First-principles data

Compound & Space group & Case & Functional & Remark & Result \\
\hline
bixbyite yttrium(III) oxide & - & molybdenum at the yttrium position (Mo$_\text{Y}$), on the 8a site with 6 O neighbours at a mean 2.28 Å & DD-RSH-CAM & - & ZPL (e⁻ capture at q = +2) 3.79 eV; Franck–Condon shift for electron capture at charge +2 1.19 eV; mean phonon energy ħω for electron capture at q = +2 80 meV; lower-bound Huang-Rhys factor for capture of an electron by the defect with charge +2 14.8; classical nonradiative multiphonon (NMP) barrier for electron capture in charge state +2 1.42 eV; emission peak energy for radiative electron capture in charge state +2 2.60 eV \\
molybdenite (molybdenum(IV) sulfide) & P6$_3$/mmc, #194 & aluminum at the molybdenum position (Al$_\text{Mo}$) & HSE06 hybrid DFT & not checked against measurements & ZPL (e⁻ capture at q = 0) 1.11 eV; Franck–Condon shift for electron capture at charge 0 0.02 eV; emission peak energy for radiative electron capture in charge state 0 1.09 eV; full width at half maximum of the emission band at 300 K for electron capture at charge 0 0.08 eV \\